DFT results

ReO3 (space group P6/mmm), (10-10) slab, 12.3 Å slab; vdW-DF-cx (remark: doubtful: it includes the strain energy of another functional's geometry); surface energy γ 1.22 J/m²
Ba2SrMgSi2 (space group Pmc2_1); MACE-MPA-0 (machine-learned potential); heat of formation -0.33 eV/atom
RuPt4 (space group I4/m), neutral missing platinum atom, 30-atom cell, Pt-rich growth conditions; PBEsol; ΔEf 1.26 eV
In3Al4P2As5 (space group Cm); r2SCAN; lattice parameter a 17.87 Å; b-axis length 4.102 Å; c-axis lattice parameter 10.04 Å